rev-vdW-DF2 gives solid C8H20Sb2 (SMILES C[CH2][Sb]([CH2]C)[Sb]([CH2]C)[CH2]C) (molecular crystal, SG P-1, 2 f.u./primitive cell) (remark: this method missed its lab check on differences between like compounds; the crystal's bond lengths may be wrong, to judge by measurements) a zero-point energy change on sublimation of -2.4 kJ/mol.

rev-vdW-DF2 predicts that solid Cu(C8H5F3NO)2 (C8H5F3NO has SMILES [O-]C(=Cc1ccccn1)C(F)(F)F) (molecular crystal, SG P-1, 2 f.u./primitive cell) (remark: this method missed its lab check on differences between like compounds) has a zero-point energy change on sublimation of -3.0 kJ/mol.

rev-vdW-DF2 predicts that Ga(C7H13N)Cl2H in the solid state (where C7H13N has the SMILES string C1CN2CCC1CC2) (molecular crystal, space group Pbcm, 4 formula units per primitive cell) (remark: this method missed its lab check on differences between like compounds) has a zero-point energy change on sublimation of -1.8 kJ/mol.

rev-vdW-DF2 predicts that the sublimation Zr2(thd)2(OiPr)6(s) → Zr2(thd)2(OiPr)6(g) (molecular crystal, space group P-1, 1 formula unit per primitive cell, an ordered model of a disordered crystal) (remark: this method missed its lab check on differences between like compounds) has a zero-point energy change on sublimation of -2.0 kJ/mol.

rev-vdW-DF2 predicts that solid In(CH2tBu)(acac)(Me) (CH2tBu has SMILES CC(C)(C)[CH2-]) (molecular crystal, SG P21/c, 4 f.u./primitive cell) (remark: this method missed its lab check on differences between like compounds) has a zero-point energy change on sublimation of -4.5 kJ/mol.

rev-vdW-DF2 predicts that solid Cu(C9H15N2)2 (C9H15N2 has SMILES CCN=C(C)C=C1CCC[N-]1) (molecular crystal, SG C2/c, 2 f.u./primitive cell) (remark: this method missed its lab check on differences between like compounds) has a zero-point energy change on sublimation of -3.2 kJ/mol.

rev-vdW-DF2 predicts that the sublimation 1/2 Ga2(C4H7O3)2(Me)4(s) → GaC6H13O3(g) (C4H7O3 has SMILES COC(=O)C(C)[O-]) (molecular crystal, SG P21/c, 2 f.u./primitive cell) (remark: this method missed its lab check on differences between like compounds) has a zero-point energy change on sublimation of -6.4 kJ/mol.

rev-vdW-DF2 predicts that the sublimation InBr3(s) → InBr3(g) (layered structure, space group C2/m, 2 formula units per primitive cell) (remark: this method missed its lab check on differences between like compounds; the volume may be wrong, to judge by measurements) has a zero-point energy change on sublimation of -2.2 kJ/mol.

rev-vdW-DF2 gives solid Mo(C2HF2N)(CO)5 (C2HF2N has SMILES [C-]#[N+]C(F)F) (hypothetical molecular crystal, P-1, primitive cell containing 2 f.u., structure prototype: the Cr analog) (remark: this method missed its lab check on differences between like compounds) a zero-point energy change on sublimation of -4.6 kJ/mol.

rev-vdW-DF2 predicts that the sublimation of CdCl2 (layered structure, space group R-3m, 1 formula unit per primitive cell) (remark: this method missed its lab check on differences between like compounds) has a zero-point energy change on sublimation of -2.2 kJ/mol.

rev-vdW-DF2 gives the sublimation 1/2 Rh2(C11H19N2)4(s) → RhC22H38N4(g) (C11H19N2 has SMILES CC(C)(C)c1cc(C(C)(C)C)[n-]n1) (molecular crystal, SG C2/c, 2 f.u./primitive cell) (remark: this method missed its lab check on differences between like compounds) a zero-point energy change on sublimation of -6.3 kJ/mol.

rev-vdW-DF2 gives solid Gd(iPr-guan)3 (molecular crystal, SG P-1, 2 f.u./primitive cell) (remark: this method missed its lab check on differences between like compounds) a zero-point energy change on sublimation of -4.2 kJ/mol.